Calculations on Ru2LaGeP in I4mm, no. 107 ((001) plane strained biaxially by +2%) with DFT-PBEsol yield a N(E) within ~0.2 eV of EF of 0.419 states/eV per atom, an energy difference ΔE with respect to the unstrained lattice of 12.99 meV per atom and an avg. in-plane stress (+ = tension) of 6.034 GPa.

With DFT-PBEsol, we obtain for LaCo2B2 in I4/mmm (at 6 GPa) a N(E) within ~0.2 eV of EF of 0.421 states/eV per atom, an intraband plasma frequency ωp (isotropic average) of 4.079 eV, a bare in-plane plasma frequency ωp,ab of 3.646 eV, a bare c-axis plasma frequency ωp,c of 4.831 eV, a (ρλ)_avg over directions of 13.08 10⁻¹⁶ Ω m² and an in-plane ρλ product of 15.86 10⁻¹⁶ Ω m².

With DFT-PBEsol, we obtain for CuGeAsTe in R3m, no. 160 a N(E) within ~0.2 eV of EF of 0.287 states/eV per atom, a mean Fermi velocity ⟨vF⟩ of 4.595 10⁵ m/s, a polycrystalline shear modulus in the Voigt-Reuss-Hill approximation of 18.76 GPa, a Young's modulus (Voigt–Reuss–Hill average) of 51.31 GPa, an elastic stiffness c11 of 86.07 GPa and an elastic stiffness c12 of 61.39 GPa.

With TPSS, we obtain for NbTaHfC3 in P3m1, no. 156 ((11-20) plane strained biaxially by +1.2%) a N(E) within ~0.2 eV of EF of 0.292 states/eV per atom.

Calculations on ScAuIn in F-43m with hybrid DFT (HSE06) yield a N(E) within ~0.2 eV of EF of 0.806 states/eV per atom and a mean Fermi velocity ⟨vF⟩ of 3.954 10⁵ m/s.

Calculations on MoN in P63/mmc (+2.4% biaxial strain in the (10-10) plane, other dimensions held) with rev-vdW-DF2 yield a N(E) within ~0.2 eV of EF of 0.420 states/eV per atom.

With DFT (r2SCAN), we obtain for CoNi2Cu in R-3m a N(E) within ~0.2 eV of EF of 0.852 states/eV per atom, a mean Fermi velocity ⟨vF⟩ of 3.958 10⁵ m/s, a spin polarisation of the electronic states near the Fermi level of -66.27 % and a max. atomic spin moment ms of 1.986 μB.

Calculations on Sc4CB in P2/m with optB86b-vdW yield a N(E) within ~0.2 eV of EF of 1.071 states/eV per atom.

With DFT (r2SCAN), we obtain for PdAuAgIn2 in P3m1 a N(E) within ~0.2 eV of EF of 0.374 states/eV per atom.

Calculations on YAuSn in P63mc with HISS+SOC yield a N(E) within ~0.2 eV of EF of 0.117 states/eV per atom.

Calculations on FeCuSb in P4/nmm, no. 129 with DFT-PBEsol (remark: doubtful: two programs disagree under PBEsol) yield a N(E) within ~0.2 eV of EF of 0.525 states/eV per atom.

Calculations on Pt4RhFe in Amm2, no. 38 with vdW-DF-C09 yield a N(E) within ~0.2 eV of EF of 1.229 states/eV per atom, a spin polarisation of the electronic states near the Fermi level of 16.83 % and a max. atomic spin moment ms of 3.178 μB.

Calculations on NbW2Ir3 in P4/mmm with PBEsol+SOC yield a N(E) within ~0.2 eV of EF of 0.639 states/eV per atom.

With MS-B86bl, we obtain for BiTaTi2 in P4/mmm, no. 123 a N(E) within ~0.2 eV of EF of 0.816 states/eV per atom and a mean Fermi velocity ⟨vF⟩ of 3.291 10⁵ m/s.

With vdW-DF, we obtain for TiTaNb6 in Amm2 a N(E) within ~0.2 eV of EF of 1.553 states/eV per atom.

With hybrid DFT (HSE06), we obtain for ZnSiAs2 in R3m, no. 160 ((11-20) plane strained biaxially by -1%) a N(E) within ~0.2 eV of EF of 0.040 states/eV per atom, an energy difference ΔE with respect to the unstrained lattice of 1.730 meV per atom and an avg. in-plane stress (+ = tension) of -1.280 GPa.